r2SCAN+rVV10 run on R-3m PtTe(0001) on Fm-3m Cu(111), fit 2 finished: ideal work of separation (W_sep) = 1.44 J m-2, shortest distance across the interface = 2.51 angstrom, work function of PtTe minus that of Cu = -0.269 eV
r2SCAN+rVV10 run on film of Cu(111) (Fm-3m) on Mg2Ge(111) (Fm-3m) finished: shortest distance across the interface = 2.55 angstrom, interface dipole Δ = 1.98 eV
r²SCAN run on cubic perovskite strontium cobaltite [Pm-3m] (remark: the crystal is unstable) finished: energy released on reaction with solid magnesium = 7.17 eV per Mg atom
r2SCAN+rVV10 run on film of ScRh3(110) (Pm-3m) on MoTe2(001) (P2_1/m) finished: ideal work of separation (W_sep) = 1.98 J m-2, shortest distance across the interface = 2.50 angstrom, work function of ScRh3 minus that of MoTe2 = -0.390 eV
r2SCAN+rVV10 run on film of MgTe2(100) (Pa-3) on CaTe(100) (Fm-3m) finished: ideal work of separation (W_sep) = 0.316 J m-2, shortest distance across the interface = 3.19 angstrom, interface dipole Δ = 0.524 eV
r2SCAN+rVV10 run on film of BaMg2As2(0001) (P-3m1) on ZnO(11-20) (P6_3mc) finished: ideal work of separation (W_sep) = 1.70 J m-2, shortest distance across the interface = 1.94 angstrom, interface dipole Δ = -1.13 eV
r2SCAN+rVV10 with HSE06 band edges run on SiSe2(010) (Ibam)/AlAs(110) (F-43m) interface finished: Ev(SiSe2) - Ev(AlAs) = -0.557 eV, Ec(SiSe2) - Ec(AlAs) = 0.120 eV
r2SCAN+rVV10 with HSE06 band edges run on PtTe(0001) (R-3m)/Ge(111) (Fd-3m) stack, lattice match 2 (remark: this method failed a lab check: a barrier's change between two metals on one substrate) finished: n-type barrier height = 0.599 eV, p-type barrier height = 0.0714 eV
r2SCAN+rVV10 run on film of ZrN(100) (Fm-3m) on LaZn5(11-21) (P6/mmm) finished: ideal work of separation (W_sep) = 1.61 J m-2, shortest distance across the interface = 2.10 angstrom, work function of ZrN minus that of LaZn5 = -1.74 eV
r²SCAN run on ScFeGe (scandium iron germanide) [P-62m] finished: net magnetization = 0.00 μB per atom
r2SCAN+rVV10 run on film of AgCu2PS4(010) (Pmn2_1) on KYS2(10-14) (R-3m) finished: ideal work of separation (W_sep) = 0.432 J m-2, shortest distance across the interface = 2.18 angstrom, interface dipole Δ = 0.691 eV
HSE06 with r2SCAN's spin-orbit shift run on vertical GaS/HfNCl heterostructure of monolayers finished: calculated bandgap of HfNCl = 3.37 eV, calculated bandgap of GaS = 3.30 eV